Calculated properties

PET-OMat-S+D3(BJ) (machine-learned potential) run on Sc4InN5 in I4/mmm, +3% uniaxial strain along [110], other dimensions held finished: energy relative to the unstrained cell = 10.92 meV/atom, uniaxial stress, positive in tension = 9.506 GPa
PET-OMAD-S (machine-learned potential) run on Pt2CuAl5 in Pm, #6, -1.5% biaxial strain in the (010) plane (remark: doubtful: it relaxed to a cell whose proportions differ from the given one's by over 8%) finished: energy relative to the unstrained cell = 3.368 meV/atom, mean in-plane stress, positive in tension = -2.336 GPa
PET-OMat-S (machine-learned potential) run on ZrTi3Si2Ge2 in Pm, #6, -1.5% biaxial strain in the (001) plane, other dimensions held finished: energy relative to the unstrained cell = 7.612 meV/atom, mean in-plane stress, positive in tension = -5.144 GPa
PBE+D3(BJ) run on MgGeN2 in P3m1, -0.75% biaxial strain in the (0001) plane finished: energy relative to the unstrained cell = 1.466 meV/atom, mean in-plane stress, positive in tension = -2.439 GPa
PBE+D3(BJ) run on alpha-SnO in P4/nmm, +1.6% biaxial strain in the (001) plane (remark: doubtful) finished: energy relative to the unstrained cell = 3.990 meV/atom
DFT-r2SCAN run on ordered InP0.4As0.6 in Imm2, #44, +1.5% biaxial strain in the (010) plane finished: energy relative to the unstrained cell = 4.583 meV/atom, mean in-plane stress, positive in tension = 1.782 GPa
MEAM (force field) run on MnCo4Ni3 in P-4m2, #115, +3% biaxial strain in the (100) plane finished: energy relative to the unstrained cell = 14.19 meV/atom, mean in-plane stress, positive in tension = 6.489 GPa
MACE-MPA-0+D3(BJ) (machine-learned potential) run on Cd2HgS3 in Imm2, -2.25% biaxial strain in the (001) plane finished: energy relative to the unstrained cell = 2.508 meV/atom, mean in-plane stress, positive in tension = -0.725 GPa
PET-OMat-S (machine-learned potential) run on SnGe5Se2Te4 in Cm, #8, -2% uniaxial strain along [001] finished: energy relative to the unstrained cell = 2.545 meV/atom, uniaxial stress, positive in tension = -1.552 GPa
DFT-PBEsol run on HfTiN2 in P4/mmm, +1% biaxial strain in the (001) plane (remark: doubtful) finished: energy relative to the unstrained cell = 3.941 meV/atom
DFT-PBE run on SnGe5 in C2/m, #12, +0.5% biaxial strain in the (001) plane finished: energy relative to the unstrained cell = 0.349 meV/atom, mean in-plane stress, positive in tension = 0.532 GPa
DFT-PBEsol run on LuTa3O9 in P2_1/m, #11, -2.25% biaxial strain in the (100) plane, other dimensions held finished: energy relative to the unstrained cell = 15.68 meV/atom, mean in-plane stress, positive in tension = -9.155 GPa
PET-OMAD-S (machine-learned potential) run on Si2CN4 in Aea2, #41, +2% biaxial strain in the (001) plane finished: energy relative to the unstrained cell = 13.07 meV/atom, mean in-plane stress, positive in tension = 7.739 GPa
DFT-r2SCAN run on Ta2O5 in Cm, #8, +3% shear strain between [010] and [001] finished: energy relative to the unstrained cell = 2.217 meV/atom, shear stress = 1.826 GPa
PET-OMat-S (machine-learned potential) run on fluorite-type CoSi2, +3% uniaxial strain along [111], other dimensions held finished: energy relative to the unstrained cell = 8.045 meV/atom, uniaxial stress, positive in tension = 6.248 GPa
r2SCAN+D3(BJ) run on WMoS2Se2 in Pm, #6, +1% biaxial strain in the (001) plane finished: energy relative to the unstrained cell = 2.931 meV/atom, mean in-plane stress, positive in tension = 2.536 GPa
SevenNet-0+D3(BJ) (machine-learned potential) run on Sb4OSe4Te in Cm, #8, -1.5% biaxial strain in the (100) plane finished: energy relative to the unstrained cell = 2.211 meV/atom, mean in-plane stress, positive in tension = -0.890 GPa
Vashishta (force field) run on SiO2 in I-4m2, +0.75% biaxial strain in the (100) plane finished: energy relative to the unstrained cell = 0.354 meV/atom, mean in-plane stress, positive in tension = 0.358 GPa
DFT-PBE run on InTe, sheet, -1% biaxial strain in its plane finished: energy relative to the unstrained cell = 1.615 meV/atom, mean in-plane stress, positive in tension = -0.557 N/m
DFT-PBEsol run on orthorhombic BaTiO3, -1% biaxial strain in the (100) plane finished: energy relative to the unstrained cell = 1.721 meV/atom, mean in-plane stress, positive in tension = -1.986 GPa
DFT (LDA) run on SnSSe in P63mc, +1.6% biaxial strain in the (0001) plane, other dimensions held finished: energy relative to the unstrained cell = 5.718 meV/atom, mean in-plane stress, positive in tension = 2.398 GPa
DFT-PBE run on In3GaP4 in P-43m, -1% uniaxial strain along [110] finished: energy relative to the unstrained cell = 0.759 meV/atom, uniaxial stress, positive in tension = -0.945 GPa
DFT-PBEsol run on NbP in I4_1md, #109, +0.5% biaxial strain in the (001) plane finished: energy relative to the unstrained cell = 0.987 meV/atom, mean in-plane stress, positive in tension = 2.051 GPa
DFT-PBE run on Cd2AlNbS6 in R3, #146, -0.75% biaxial strain in the (11-20) plane finished: energy relative to the unstrained cell = 0.756 meV/atom, mean in-plane stress, positive in tension = -0.641 GPa